[RhCl(CO)2]2 + Si2H6 thermal ALD of Rh on an Rh(111) substrate, doses: 10 Pa for 2 s then 100 Pa for 10 s, with 5 s purges
functional: a mean-field microkinetic model on optB88-vdW//rev-vdW-DF2 (worse than guessing on published processes)
remark: this model missed its lab check; the model has no sink for the precursor's carbon, so any that stays limits growth; some by-products' volatility is assumed; self-limited growth, with solid RhSi favoured
net Rh growth per cycle (100 °C): 2.3 atoms/nm²

thermal ALD RhSi film deposited on the Si-terminated (011) face of MnP-type RhSi (indexed with b < a < c) by dosing Rh(acac)3 before SiH2I2 in each cycle, doses: 10 Pa for 2 s then 100 Pa for 10 s, with 5 s purges, acac: acetylacetonate
functional: a mean-field microkinetic model on optB88-vdW//rev-vdW-DF2 (worse than guessing on published processes)
remark: this model missed its lab check; growth from the precursor alone may be false; the model has no sink for the precursor's carbon, so any that stays limits growth; some by-products' volatility is assumed; no growth of RhSi, with solid C favoured; that may be false, as this functional puts deposition too far uphill; not yet steady
net Rh growth per cycle (100 °C): 0.00 atoms/nm²
net Si growth per cycle (100 °C): 0.00 atoms/nm²